Simulation summary

* reduced-density amorphous InGaZnO4 (ρ = 5.24 g cm⁻³), Ga atom (bonded to 4 O; 2.94 Å from the defect) at interstitial H (charge -1; as H on metal; nearest metals Ga at 1.6 Å, In at 2.0 Å, Ga at 2.9 Å, Ga at 3.1 Å and Ga at 3.1 Å): r2SCAN (remark: such values missed their lab check; a learned potential made the glass; usually not the lowest form at this charge) ⁷¹Ga NMR quadrupolar coupling parameter C_Q -20.1 MHz, quadrupole asymmetry parameter η 0.33
* TiN(111) ending in a complete oxygen layer at the would-be nitrogen sites, with every third O atom bonded to H, reaction O-H* + Ru(tmm)(CO)3 → O-Ru(CO)3(tmm·H)* (Ru(tmm)(CO)3 = tricarbonyl(trimethylenemethane)ruthenium), 0.93 nm² slab cell, gas phase at 10 Pa: transition-state theory on rev-vdW-DF2//r²SCAN+rVV10 (remark: this method missed its lab check on sticking probabilities; a structure isn't fully relaxed; the product can fall back, so it assumes a further step that takes 1 s; the saddle may be that of another motion) base-10 logarithm of the per-site net rate in s⁻¹ at 150 °C, assuming no competing reactions -11.9, base-10 logarithm of the per-site net rate in s⁻¹ at 250 °C, assuming no competing reactions -10.2, base-10 logarithm of the per-site net rate in s⁻¹ at 350 °C, assuming no competing reactions -10.6, base-10 logarithm of the per-site net rate in s⁻¹ at 450 °C, assuming no competing reactions -11.0
* clean Ru(0001) single-crystal surface, ordered monolayer of the phosphonic acid C11H25O3P (R-PO(OH)2 → RPO3H* + ½ H2, R = undecyl): r²SCAN+rVV10 on rev-vdW-DF2 geometries (remark: not checked against measurements; a small difference, which magnifies errors) incremental reaction energy per added molecule (3.17 → 3.97 nm⁻², negative if exothermic) -3.5 eV, incremental reaction energy per added molecule (3.97 → 4.54 nm⁻², negative if exothermic) -4.0 eV
* dried amorphous SiO2 surface exposing strained Si sites (free OH density 1.4 nm⁻²), reaction Ru(tmm)(CO)3 → Ru(tmm)(CO)2* + CO (Ru(tmm)(CO)3 = tricarbonyl(trimethylenemethane)ruthenium) at a full inhibitor layer of aniline (bound by aniline → C6H6N* + H*; 1.4 per nm²), less one molecule per cell,, 1.45 nm² slab cell, gas phase at 10 Pa: transition-state theory on HSE06-D3(BJ)//r²SCAN+rVV10 (remark: not checked against measurements; an unconfirmed saddle; one patch of a glass that a learned potential made; the slab has a lower form; with estimated vibrations) base-10 logarithm of the per-site net rate in s⁻¹ at 150 °C, assuming no competing reactions -15.3, base-10 logarithm of the per-site net rate in s⁻¹ at 250 °C, assuming no competing reactions -12.6, base-10 logarithm of the per-site net rate in s⁻¹ at 350 °C, assuming no competing reactions -10.7
* Si(100)-(2×1), with one H on each dimer atom, then modified (added HCl: 2.5 per nm²), recoil ejection of SiHCl2 from the surface, kick along the outward normal to the group SiHCl2 as a whole, which has 1 Si-Si bond to the surface and whose Si lies 1.08 Å below the highest atom, 1.18 nm² cell at 0 K, one trajectory after a recoil of 4.356 eV: r²SCAN molecular dynamics potential energy gain after 18.39 fs 0.52 eV, potential energy gain after 38.19 fs 1.08 eV, potential energy gain after 62.39 fs 1.93 eV, potential energy gain after 95.39 fs 3.04 eV, potential energy gain after 152.59 fs 3.41 eV
* β-Si3N4(10-10) with 6.8 HF/nm² adsorbed on the bare surface, in-plane supercell area: 1.32 nm2: r²SCAN+rVV10 (remark: a rebuilt layer, which a real surface needn't reach) ⟨q_Bader⟩ before modification, lifted surface N bonded to 3 added H -2.28 e, post-modification mean Bader charge, lifted surface N bonded to 3 added H -1.09 e
* m-hafnium(IV) oxide, Ni at the Hf position (Ni_Hf), 0 charge state, S = 1, near-C1 symmetry: r²SCAN on HSE06 geometries (remark: the ground state is unsure) total spin-up minus spin-down population of the Hf atoms -0.02 electrons, total spin-up minus spin-down population of the Ni atoms 0.97 electrons, total spin-up minus spin-down population of the O atoms 1.04 electrons
* gas-phase dissociation NsBu2⁻ → CH3CHNCH(CH3)CH2CH3 + C2H5⁻, parent molecule: di-sec-butylaminyl radical: ωB97M-V//ωB97X-D3(BJ) (remark: not checked against measurements) E_diss at 0 K 1.83 eV
* isolated neutral F–Tc atom pair, lowest-lying electronic state obtained: scalar-relativistic r²SCAN E_HOMO at R = 1.1 Å -4.25 eV, E_HOMO at R = 1.2 Å -4.40 eV, E_HOMO at R = 1.3 Å -3.77 eV, E_HOMO at R = 1.4 Å -3.68 eV, E_HOMO at R = 1.5 Å -3.61 eV, E_HOMO at R = 1.6 Å -3.61 eV
* cubic diamond (carbon), Ir at a substitutional site (Ir_C), charge state +1, free-carrier scattering neglected, defect concentration 1 × 10²⁰ cm⁻³: r²SCAN + T-matrix and Boltzmann transport (remark: this method missed its lab check on dopants that give free carriers) κ_lat at 300 K with the defects modeled as pure mass disorder 492 W m-1 K-1, κ_lat at 300 K with the defect modeled as a pure force-constant perturbation 1040 W m-1 K-1
* gaseous SiCl3(NCO), name: trichloro(isocyanato)silane: B2GP-PLYP-D3(BJ)//ωB97X-D3(BJ) (remark: not checked against measurements) IP_vert 11.77 eV, adiabatic ionisation potential (AIP) 11.24 eV, AEA 0.66 eV, vertical detachment energy of the anion 2.90 eV
* clean (110) facet of Mo, reaction Ru(EtCp)2 → Ru(EtCp)* + EtCp* (Ru(EtCp)2 = bis(ethylcyclopentadienyl)ruthenium) at a full inhibitor layer of 3-hexyne (bound by hexyne → C6H9* + ½ H2; 3.3 per nm²), 1.54 nm² slab cell, gas phase at 10 Pa: transition-state theory on r²SCAN+rVV10 (remark: not checked against measurements; from a constrained structure, not a true saddle; the final products' energy is unknown; the inhibitors move aside, over an unknown barrier; with estimated vibrations) base-10 logarithm of the per-site net rate in s⁻¹ at 150 °C, assuming no competing reactions -64.7, base-10 logarithm of the per-site net rate in s⁻¹ at 250 °C, assuming no competing reactions -52.6, base-10 logarithm of the per-site net rate in s⁻¹ at 350 °C, assuming no competing reactions -44.4
* IrF6* + Si* → IrF5* + SiF* on Ir(211): RPBE//rev-vdW-DF2 (remark: this method puts whole depositions too far uphill) reaction energy with each species adsorbed separately -2.37 eV
* Wulff-shaped particle of brookite (Pbca) TiO2, bare, from bulk and surface energies alone: one-shot HSE06 on r²SCAN+rVV10 orbitals and geometries (remark: the same calculation in r2SCAN+rVV10 missed its lab check; probably wrong, as the bulk phases come out in the wrong order) equivalent sphere diameter above which it is more stable than the rutile (P42/mnm) phase (at that phase's density) 3.7 nm
* non-crystalline In–Ga–Zn oxide with [In]:[Ga]:[Zn] = 1:2:1, In atom (bonded to 5 O and 1 H; to 6 O without the defect; 2.08 Å from the defect) at an O vacancy holding one H (charge +1; as H on metal; the missing O was bonded to 2 In and 1 Ga; nearest metals In at 2.0 Å, In at 2.1 Å, Ga at 3.0 Å, In at 3.3 Å and Zn at 3.3 Å): r2SCAN (remark: such values missed their lab check, which had only other elements; a learned potential made the glass) nuclear quadrupole interaction constant C_Q(¹¹⁵In) 103 MHz, quadrupole asymmetry parameter η 0.72